## diamond cubic Si (space group Fd-3m), B on Si's site next to In on Si's site, charge -1, C3v symmetry
RPBE at r2SCAN's lattice results
average B–Si bond length (3 bonds of the defect B, 64-site supercell, single k-point): 2.037 Å